Compound  Symmetry  System  Theory  Remark  Result
hydroxylated m-HfO$_{2}$(-111) with 2.3 terminal and 2.3 bridging OH groups per nm²  -  band of the bend of OH bonded to two Hf (the lower in wavenumber of 2 such; 3 modes per cell) at the reacting site before the step O-H* + TiCl4 → O-TiCl3* + HCl, cell area 1.3 nm²  rev-vdW-DF2  such values missed their lab check in r2SCAN+rVV10  harmonic freq. (intensity-weighted avg.) 936 1/cm
α-cristobalite SiO2(101) with 4.9 single silanols per nm²  -  band of the antisymmetric C-H stretch of CH3 bonded to C (mixed with the C-H stretch of CH2 bonded to C and N; 13 modes per cell) at the reacting site after the step O-H* + Hf(NEt2)4 → O-Hf(NEt2)3* + HNEt2, 1.6 nm² cell  DFT (PBEsol)  such values missed their lab check in r2SCAN+rVV10; the product may have lower forms  harmonic freq. (intensity-weighted avg.) 3027 1/cm
Mo(110) with no preadsorbed species  -  loss peak (mostly the symmetric C-H stretch of CH3 bonded to O) in the infrared difference spectrum (after less before, reacting groups only, field normal to the surface, 20 cm-1 line width) of the step OMe* → O* + CH3* (earlier: OMe is adsorbed alone), cell area 1.1 nm²  r²SCAN+rVV10  such values missed their lab check in r2SCAN+rVV10; the product may have lower forms  harm. freq. 2999 1/cm
zinc-blende ZnS(110) slab bearing two intact H$_{2}$S, one SH and one H for every three surface Zn atoms  -  band of the Mo-O stretch of O bonded to Mo (the lower in wavenumber of 2 such; one mode per cell) at the reacting site after the step S-H* + MoO2Cl2 → S-MoO2Cl* + HCl, cell area 1.2 nm²  DFT (PBEsol)  the product may have lower forms  harm. freq. 909 1/cm
alpha-GaN  -  F-Li pair (F$_\text{N}$–Li$_\text{Ga}$), charge 0, Cs symmetry, local vibrational mode: the 2nd highest of 6, mostly of atoms other than the defect's Li and F  PBEsol at r²SCAN's lattice  may lie within the host's longitudinal optical band  harmonic frequency calculated in the 72-atom host supercell with one k-point 736 1/cm
silicon (001) (clean, 2x1 reconstruction)  -  band of the antisymmetric deformation of CH3 bonded to Ge (2 modes per cell) at the reacting site after the step GeH3CH3(g) → GeH2CH3* + H* (at the two atoms of one dimer (bare Si and bare Si)), cell area 2.4 nm²  DFT (PBEsol)  the product may have lower forms  harmonic freq. (intensity-weighted avg.) 1381 1/cm
cubic Sc$_{2}$O$_{3}$  Ia-3  Zr-H pair (Zr$_\text{Sc}$–H$_\text{i}$), charge 0, C1 symmetry, local vibrational mode: the 3rd highest of 3  PBEsol at r²SCAN's lattice  -  harmonic frequency calculated in the 80-atom host supercell with one k-point 845 1/cm
α-Al$_{2}$O$_{3}$  R-3c  C-Si pair (C$_\text{O}$–Si$_\text{Al}$), charge +2, C1 symmetry, local vibrational mode: the only one, shared by the defect's C and Si  RPBE at r²SCAN's lattice  its lab check passed, but had no case like this  harmonic frequency calculated in the 80-atom host supercell with one k-point 943 1/cm
rutile GeO$_{2}$  -  Si-H pair (Si$_\text{Ge}$–H$_\text{i}$), charge +1, Cs symmetry, local vibrational mode: the 2nd highest of 4, a bend or wag of H across its bond to O  PBEsol at r²SCAN's lattice  -  harm. freq. 1239 1/cm
bixbyite Y$_{2}$O$_{3}$  -  N-N pair (N$_\text{O}$–N$_\text{O}$), charge +2, C2 symmetry, local vibrational mode: the only one, mainly a stretch of N-N  r2SCAN meta-GGA  its lab check passed, but had no case like this  harm. freq. 1438 1/cm; vibrational frequency in the harmonic approximation with both defect N atoms labeled as ¹⁵N rather than ¹⁴N 1390 1/cm
Ge-I  -  C-F pair (C$_\text{Ge}$–F$_\text{i}$), at the measured lattice, charge -1, C2v symmetry, local vibrational mode: the 2nd highest of 3  RPBE  the cell may be too small  harmonic frequency calculated in the 64-atom host supercell with one k-point 544 1/cm
OH-terminated amorphous InGaZnO$_{4}$ (6.9 OH nm⁻²)  -  band of the twist of SiH2 bonded to two O (mixed with the bend of OH bonded to two Zn; one mode per cell) at the reacting site after the step O-H* + O-SiH2(NEt2)* → (O)2SiH2* + HNEt2 (earlier: SiH2(NEt2)2 binds at O-H and loses NEt2 as HNEt2), cell area 1.2 nm²  DFT (PBEsol)  such values missed their lab check in r2SCAN+rVV10; one small patch, and a learned potential made the glass; the product may have lower forms  harm. freq. 699 1/cm
β-Si$_{3}$N$_{4}$(0001) with NH$_{2}$ and NH coverages of 6.0 and 6.0 nm⁻²  -  band of the rock of CH3 bonded to N (mixed with the antisymmetric deformation of CH3 bonded to N; the highest in wavenumber of 3 such; one mode per cell) at the reacting site after the step N-Hf(NH2)(NMe2)2* + NH3 → N-Hf(NH2)2(NMe2)* + HNMe2 (earlier: Hf(NMe2)4 binds at N-H and loses NMe2 as HNMe2, then NH3 replaces the grafted group's NMe2 with NH2, releasing HNMe2), cell area 1.5 nm²  rev-vdW-DF2  such values missed their lab check in r2SCAN+rVV10; the product may have lower forms  harm. freq. 1225 1/cm
zinc-blende GaAs  -  Be-vacancy pair (Be$_\text{Ga}$–V$_\text{As}$), charge +2, C3v symmetry, local vibrational mode: the highest of 2, 2-fold degenerate  PBEsol at r²SCAN's lattice  -  harmonic frequency calculated in the 64-atom host supercell with one k-point 567 1/cm
Ru(0001) with no preadsorbed species  -  band of the symmetric C-H stretch of CH3 bonded to three Ru (one mode per cell) at the reacting site after the step SiMe3* → SiMe2* + Me* (earlier: SiMe3(NMe2) dissociates at its bond to NMe2), cell area 1.0 nm²  DFT (PBEsol)  such values missed their lab check in r2SCAN+rVV10; the product may have lower forms  harm. freq. 2642 1/cm
bixbyite In2O3  Ia-3  Hf on In's site next to interstitial O, charge -1, C1 symmetry, local vibrational mode: the 5th highest of 5, mostly of atoms other than the defect's O  r2SCAN meta-GGA  its lab check passed, but had no case like this; may lie within the host's longitudinal optical band  harm. freq. 637 1/cm; harmonic frequency ω with the defect oxygen atom labeled as ¹⁸O instead of ¹⁶O 635 1/cm